DFT results

isolated Cu adatom at the B-type step (triangular microfacet) on Co(0001)
functional: r²SCAN+rVV10
remark: this method missed its lab check on barriers
hopping barrier on the upper terrace: 0.053 eV
hopping barrier along the step's foot: 0.247 eV
barrier for descending the step by a hop, from its upper edge: 0.514 eV
Ehrlich-Schwoebel barrier by a hop (descent saddle less terrace saddle): 0.483 eV
barrier for descending the step by exchange, from its upper edge: 0.131 eV
Ehrlich-Schwoebel barrier by exchange (descent saddle less terrace saddle): 0.101 eV

C vacancy near the interface of SiO2 on 4H-SiC(11-20), 0.8 Å into the 4H-SiC from interface 2, at a site bonded to 1 O + 3 Si
functional: HSE06 hybrid DFT
remark: one site in one model; the defect moves or rebonds away from this site
net spin moment (charge state +1): 1 μB
shortest distance across the vacancy, O-Si (charge state +1): 1.80 Å
largest Hirshfeld spin of one atom, on Si (charge state +1): 0.52 μB

reaction Mo(N(CH3)2)4* → Mo(N(CH3)2)3* + N(CH3)2* on Mo(110) precovered with 1.7 N(CH3)2 per nm², lateral cell area: 1.75 nm²
functional: RPBE//rev-vdW-DF2
remark: the reactant is unbound in this method, so this means little; the top lies below the separated reactants or products
activation barrier from the adsorbed reactant: -0.01 eV

α-cristobalite SiO2(101) with 4.9 F per nm², etch step (*O)SiF3 + COF2(g) → *OCOF + SiF4(g) (COF2 breaking the last Si-O back bond; once the site has reacted with 2 HF), 1.63 nm² cell
functional: HSE06-D3(BJ)//r²SCAN+rVV10
calculated gap of the thin slab with its surface states (before the step): 8.10 eV
highest occupied level of the slab (before the step, relative to vacuum): -10.12 eV
lowest unoccupied level of the slab (before the step, relative to vacuum): -2.02 eV
calculated gap of the thin slab with its surface states (after the step, with any gaseous product gone): 7.64 eV
highest occupied level of the slab (after the step, with any gaseous product gone, relative to vacuum): -9.88 eV
lowest unoccupied level of the slab (after the step, with any gaseous product gone, relative to vacuum): -2.24 eV

O vacancy with added F near the amorphous HfO2/amorphous InGaZnO4 interface, 1.0 angstroms inside the InGaZnO4 (amorphous) from interface 1
functional: HSE06 hybrid DFT
remark: one site in one model; includes a wider rearrangement of the stack; a lower structure may be missing; not checked against measurements
passivation reaction energy (negative if exothermic) exchanging atoms with F2 molecules (Fermi level at mid-gap of amorphous InGaZnO4): -2.29 eV
passivation reaction energy (negative if exothermic) from HF, releasing 1/2 H2 (Fermi level at mid-gap of amorphous InGaZnO4): 0.62 eV

Nb (niobium) in Im-3m, point defect B_i
functional: RPBE + defect scattering theory
residual resistivity in the dilute limit: 6.10 μΩ cm per at.%

ferroelectric orthorhombic (Pca2_1) ZrO2(001) sandwiched between short-circuited Si-terminated NiSi2(001) electrodes, film thickness 8 cation planes, fluorite-structured NiSi2 strained in-plane to match the film, atomically sharp interfaces, single-domain state, P measured from cubic fluorite
functional: RPBE on r²SCAN+rVV10 geometries
remark: the same calculation in HSE06 missed its lab check; the electrode is strained by up to 5.8%; an electrode reconstructed
electron barrier (interface that the polarization points away from): 1.04 eV
electron barrier (interface that the polarization points toward): 0.95 eV
hole barrier (interface that the polarization points away from): 2.87 eV
hole barrier (interface that the polarization points toward): 2.96 eV

O-deficient, Bi-doped monoclinic Hf0.5Zr0.5O2 (P21/c), 12.5% of cation sites holding Bi and 3.12% of O sites empty for charge neutrality, fully relaxed, single Hf14Zr14Bi4O62 SQS
functional: DFT-LDA
remark: not checked against measurements
mean optical permittivity: 5.30

InGaZnO4 (IGZO) in P2/m, Ga_Zn-Li_Zn pair, cation-ordered supercell, global-minimum configuration found per charge state
functional: HSEsol
remark: not checked against measurements
relaxation volume (charge +1, Fermi level at the valence band top): -0.6 Å³
relaxation volume (charge +1, Fermi level at the conduction band bottom): 3.0 Å³

ScCl3* + Al* → ScCl2* + AlCl* on the Al/Sc-terminated Al3Sc(111) surface
functional: rev-vdW-DF2
Sc-Cl distance in the transition state (breaking bond): 4.55 Å
Cl-Al distance in the transition state (forming bond): 2.20 Å
magnitude of the transition state's imaginary frequency (rigid slab): 47 cm-1
net Bader charge on the adsorbate in the transition state: -0.31 e
zero-point correction to the forward barrier: 0.00 eV

sinoite (disilicon dinitride oxide), point defect Ni_Si, lowest-energy structure taken separately for each charge
functional: HSE06 hybrid DFT
remark: the supercell may bias an open shell's anisotropy; not checked against measurements
change in formation energy at a hydrostatic volume change of -1.5% (charge -1, Fermi level at the valence band top): 119 meV
change in formation energy at a hydrostatic volume change of +1.5% (charge -1, Fermi level at the valence band top): -123 meV
change in formation energy at -2% biaxial strain in the (001) plane (charge -1, Fermi level at the valence band top): 279 meV
change in formation energy at +2% biaxial strain in the (001) plane (charge -1, Fermi level at the valence band top): -333 meV
change in formation energy at -1% strain under uniaxial stress along [100] (charge -1, Fermi level at the valence band top): 81 meV
change in formation energy at +1% strain under uniaxial stress along [100] (charge -1, Fermi level at the valence band top): -90 meV

aqueous cleavage of the Si-O bond of Si(CH3)3-OSi(OH)3 (a cluster model of a silylated oxide or low-k film) by water (helped by NH4⁺), explicit solvation by 3 extra waters, 1 molar etchant, direct channel, not via an adduct
functional: PBE0-D3(BJ)/SMD//B3LYP-D4
remark: this method missed its lab check
Gibbs energy of the reactant complex relative to the separated reactants (25 °C): 15.5 kJ/mol
Gibbs energy of the transition state relative to the separated reactants (Si-O forms, Si-O breaks and 2 H transfers, 25 °C): 129.7 kJ/mol
Gibbs energy of the product complex relative to the separated reactants (25 °C): 28.1 kJ/mol